| Crystal | Space group | Case | Method | Remark | Result | experiment |
|---|---|---|---|---|---|---|
| amorphous-phase InGaZnO4 | - | Ga atom (bonded to 5 O; 3.44 Å from the defect) at interstitial H (charge -1; as a hydroxyl; nearest metals Zn at 2.6 Å, Zn at 2.7 Å, In at 2.7 Å, In at 2.9 Å and Zn at 3.4 Å) | LAK on r2SCAN geometries | such values missed their lab check; a learned potential made the glass; it may ionize in a larger cell; metals trap two of the electrons, and in HSE06 such forms are almost never as stable as charge +1 | ⁷¹Ga C_Q 18.4 MHz | - |
| C14 CaMg2 | - | DFT-r2SCAN optimised crystal structure | r2SCAN | - | Fermi velocity averaged over the Fermi surface 6.24 ×10⁵ m/s | - |
| baddeleyite-type hafnium oxide | - | F-on-O substitution adjacent to an O vacancy (F_O–V_O), charge -2, spin 1/2, on the O site with 4 Hf at a mean 2.20 Å and the O site with 3 Hf at a mean 2.08 Å, about C1 symmetry, nucleus: O with 4 Hf at 2.10 to 2.26 Å, 2.2 Å from the atom with the most spin | r2SCAN on HSE06 geometries | in a test radical the isotropic part was over 25% off the all-electron value | ¹⁷O hyperfine coupling (A_xx + A_yy + A_zz)/3 -6.25 MHz; ¹⁷O anisotropic hfi parameter (A∥ − a)/2 -2.48 MHz | - |
| dication [Ni(C2H8N2)2(H2O)2]²⁺ in water | - | octahedral, triplet, ligand bound by 4 amine N; ligand, in any protonation state: ethylenediamine | B3LYP-D4/C-PCM with 12 explicit outer waters | - | average Ni–N(amine) bond length 2.117 Å; average Ni–OH₂ bond length 2.154 Å; number of H-bonds donated to outer-shell waters 4; number of H-bonds accepted by the solute from the outer waters 2 | - |
| Ag4 Sc1 | I4/m | - | r2SCAN | - | a-axis length 6.604 Å; c lattice constant 4.069 Å | a = 6.574, c = 4.069 Å (MoNi4 type (D1a), powder) |
| α-quartz silica | - | As-on-Si substitution adjacent to a C-on-Si substitution (As_Si–C_Si), charge +1, C1 symmetry, local vibrational mode: the 2nd highest of 2 | r2SCAN | its lab check passed, but had no case like this | ¹²C→¹³C isotope shift of the harmonic frequency for the defect's C atom -38.2 cm-1 | - |
| gas-phase dissociation Zr(OtBu)⁻ → Zr + OtBu⁻ | - | - | ωB97M-V//ωB97X-D3(BJ) | not checked against measurements; an atom's spin-orbit lowering may be too small | fragmentation energy at 0 K 3.44 eV | - |
| the reaction NiCp(NO)(g) + 2 SiH4(g) → NiSi2(s) + CpH(g) + 7/2 H2(g) + NO(g) | - | - | r2SCAN+rVV10//rev-vdW-DF2 | this method missed its lab check, putting depositions too far uphill | electronic energy change of the reaction, ΔE -0.60 eV; Gibbs free energy change at 200 °C for gaseous reactants and products each at 1 bar -2.08 eV; Gibbs free energy change at 300 °C for gaseous reactants and products each at 1 bar -2.37 eV; Gibbs free energy change at 400 °C for gaseous reactants and products each at 1 bar -2.67 eV | - |
| reaction TiBr4* + SiH3* → TiBr3* + SiH3Br* on Si-terminated C49-TiSi2(021) (axes a < c < b) | - | - | harmonic transition-state theory on r2SCAN+rVV10//rev-vdW-DF2 | the same calculation in rev-vdW-DF2 missed its lab check on barriers; the barrier may be too low, as DFT didn't follow the whole path; a lower minimum lies just before the saddle; DFT didn't follow the whole path | log10 of the forward rate constant in s⁻¹ at 200 °C, per site at unit coverages 4.0; log10 of the forward rate constant in s⁻¹ at 300 °C, per site at unit coverages 5.4; log10 of the forward rate constant in s⁻¹ at 400 °C, per site at unit coverages 6.4 | - |
| the gas-phase reaction Si(OH)(OtBu)3 + H2O → Si(OH)2(OtBu)2 + tBuOH | - | - | r2SCAN-D4//PBE0-D3(BJ) | not checked against measurements | ΔrH(298 K) 4.2 kJ mol⁻¹ | - |
| gaseous Hacnac | - | name: 4-methylamino-3-penten-2-one | ωB97X-D3(BJ) | - | ZPE correction 4.482 eV | - |
| the reaction (CH3)3CNH2* → CH3C(CH2)(CH3)NH2* + H* on Ru(0001) precovered with 1.9 (EtCp) per nm² | - | 1.59 nm² cell | optB88-vdW//rev-vdW-DF2 | the same calculation in rev-vdW-DF2 missed its lab check on clean surfaces' barriers; any barrier to entering the layer is left out | transition-state energy referenced to the vapor-phase reactant -0.42 eV | - |
| CNH2 adsorbed on Si-terminated MnP-type RhSi(011) (axes b < a < c) | - | - | rev-vdW-DF2 | this method missed its lab check | E_form (ref. CH4(g), NH3(g), H2(g)) 1.97 eV | - |
| IrO(OH) → IrO + OH (gas phase) | - | - | B2GP-PLYP-D3(BJ)//ωB97X-D3(BJ) | not checked against measurements; a ground state's spin is unsure | bond dissociation energy at 0 K 4.66 eV | - |
| Br in place of one Si atom 1.5 Å below the Si-terminated CoSi2(111) surface | - | - | BEEF-vdW on rescaled rev-vdW-DF2 geometries | the same calculation in rev-vdW-DF2 missed its lab check on pure metals; the thin clean slab is slightly more stable with its upper planes slid; metastable, as the impurity lies over 1 eV lower away from the site | E_f(Br_Si) vs. HBr(g) − 0.5 H2(g) and solid Si 3.45 eV; E_segr from a like site at 6.1 Å depth to this site (negative if exothermic) 0.03 eV | - |
| [Au(H2O)4]³⁺ + CH2N5⁻ ⇌ [Au(CH3N5)(OH)(H2O)2]²⁺ + H2O in water | - | ligand, in any protonation state: 5-aminotetrazolate | r2SCAN-D4/SMD//B3LYP-D4 with 12 explicit outer waters | the same calculation in ωB97M-V/SMD missed its lab check; the method's mean absolute error on like measurements is 1.9 log units | log10 of the complex formation constant at 25 °C 16.1 | - |
| gallium nitride | P63mc | ordered alloy with Al substituting for 1 of 4 Ga atoms, wurtzite, charge-neutral Ga3AlN4 supercell, space group P3m1, Al occupying entire (0001) planes, uniaxial tension along [0001], other stress components relaxed | r2SCAN | - | lateral strain ε_lat normal to the plane containing the load axis and [2-1-10] at 1% longitudinal tensile strain -0.2 %; lateral strain ε_lat normal to the plane containing the load axis and [2-1-10] at 2.5% longitudinal tensile strain -0.4 %; lateral strain ε_lat normal to the plane containing the load axis and [2-1-10] at 5% longitudinal tensile strain -0.8 %; lateral strain ε_lat normal to the plane containing the load axis and [2-1-10] at 7.5% longitudinal tensile strain -1.0 %; lateral strain ε_lat normal to the plane containing the load axis and [2-1-10] at 10% longitudinal tensile strain -1.2 %; lateral strain ε_lat normal to the plane containing the load axis and [2-1-10] at 12.5% longitudinal tensile strain -1.3 % | - |
| clean (110) surface of RuAl | - | surface Ru atom (bonded to 6 Al and 4 Ru, and to 3 C and Ru of the adsorbate; 0.4 Å above the adsorbate-free surface's top heavy atom) beside reacted (benzene)(1,3-cyclohexadiene)ruthenium (split into C12H13Ru (on Al and Ru) and H (on Ru)), at a coverage of 1.00/nm² | RPBE ΔSCF on r2SCAN+rVV10 geometries | its lab check passed, but had no case like this; other products may be lower | Ru 3d5/2 core-level shift with respect to the substrate line 0.65 eV | - |
| beta-Si3N4 | P63/m | vacancy of Si next to interstitial O, charge +3, C1 symmetry, local vibrational mode: the only one, mostly of atoms other than the defect's O | PBEsol at r2SCAN's lattice | - | wave number within the harmonic approximation 1229 cm-1 | - |
| a single Ru adatom on one layer of pseudomorphic Ir on Rh(111) | - | - | transition-state theory on PBEsol | not checked against measurements; functionals disagree on its spin; the added element's arrangement is assumed | hopping rate per path in the easiest direction at 25 °C 1.2e+07 s⁻¹; hopping rate per path in the easiest direction at 100 °C 1.5e+08 s⁻¹; hopping rate per path in the easiest direction at 250 °C 2.7e+09 s⁻¹; hopping rate per path in the easiest direction at 400 °C 1.3e+10 s⁻¹ | - |
| HfZrO4 | Pc | Cu on Hf's site, net spin 3 μB at charge +2 and 4 μB at charge +1, in a metastable form at charge +2 | DD-r2SCAN | the same atoms are lower as another defect; may be a broken-symmetry spin state; one charge is never the lowest (negative U); the spin is unsure | generalized coordinate change ΔQ, charge states +2/+1 3.31 amu^½ Å; ΔR_max between charge states +2 and +1 0.17 Å | - |
| iridium | Fm-3m | freestanding 2.22-nm-thick (111)-oriented thin film, thickness 10 ML, temperature 300 K, current direction [10-1] | RPBE on rescaled r2SCAN geometries | not checked against measurements | conductance per unit width in the ballistic limit 51.2 G₀/nm; area-specific ballistic conductance G_bal/A 1.77 ×10¹⁵ S/m²; conductance per unit cross section relative to bulk in the ballistic limit 0.887; relative conductivity σ/σ_bulk (constant-τ approximation, same τ for both) 0.727 | - |
| freestanding (011)-oriented monoclinic ZrO2 (P21/c) thin film with a thickness of 8 cation layers | - | under -3% biaxial strain, clean surfaces | HSE06 on r2SCAN+rVV10 geometries | not checked against measurements | surface formation energy (mean of both faces, relative to the equally strained crystal) 1.4 J/m²; E − E_bulk(monoclinic P21/c, unstrained) 473.3 meV per cation; bulk energy difference ΔE (equally strained parent crystal minus unstrained monoclinic P21/c) 70.1 meV per cation; absolute difference in E_vac between the top and bottom surfaces 0.00 eV | - |
| Ti-doped polar orthorhombic HfO2 (Pca2₁) with Ti on 12.5% of cation sites | - | unstressed, one Hf28Ti4O64 special quasi-random structure, single-domain, long axis labelled 1, positive 3 along the polarization relative to the fluorite parent phase | r2SCAN+rVV10 | not checked against measurements | elastic constant C44 92 GPa; elastic constant C55 87 GPa; elastic constant C66 133 GPa | - |